Computed values

We ran GAM on the (100) surface of SrAu2Zn2 (P4/nmm) (6.8 Å film) (remark: doubtful: it includes the strain energy of another functional's geometry) and found that its surface energy γ is 0.47 J/m2.
When 4H(a)-tantalum diselenide is calculated with HSEsol, the average DOS within approximately ±0.4 eV of the Fermi level is 0.553 states/eV per atom.
We ran r2SCAN+rVV10 on the (11-20) facet of Cu3P2Y (P-3m1) (film thickness 5.9 Å) and found that its average DOS within approximately ±0.2 eV of the Fermi level is 0.229 states/eV per atom.
When LiNaPb2S3 (Cm) is calculated with LAK (remark: doubtful: it includes the strain energy of another functional's geometry), the enthalpy of formation is -1.03 eV/atom.
We ran PBEsol on Nb substituting for Cr in VMo2CrO6 (R3) (1 in 4) and found that its energy of substitution is -1.06 eV.
When the (010) facet of BiLaO2Se (P2_1/m) (film thickness 4.1 Å) is calculated with PBEsol+D3, the ionization energy is 4.61 eV.
When a neutral Cr-on-Co antisite defect in CoCrMnSi (F-43m) (supercell size: 32 atoms) is calculated with PBEsol (remark: doubtful), the average DOS within approximately ±0.4 eV of the Fermi level is 0.537 states/eV per atom, the spin polarization P close to the Fermi level is 48.99 %, the net spin magnetisation per cell is 13.12 Bohr magnetons and the maximum site-projected spin moment is 2.365 Bohr magnetons.
When the (11-20) facet of ordered Mg0.25Cd0.75S0.25Te0.75 (R3m) (film thickness 8.9 Å) is calculated with HSE06, the ionization energy is 6.09 eV.
When a Mo substitutional on Hf (14-fold site) in CoHf6P2 (P31m) (1 of 18 replaced) is calculated with HSE06, the energy of substitution is 0.50 eV.
When MgSSc3 (Pm-3m) is calculated with PBEsol, the enthalpy of formation is -0.77 eV/atom.
We ran HSE06 on the (110) facet of Ag4AlZn5 (P4/mmm) (film thickness 7.9 Å) and found that its WF is 4.25 eV.
We ran r2SCAN on Zn substituting for In (site 1 of 5) in In5Ga2P5As2 (Cm) (1 in 15) and found that its calculated ε(lowest unoccupied) − ε(highest occupied) is 0.000 eV.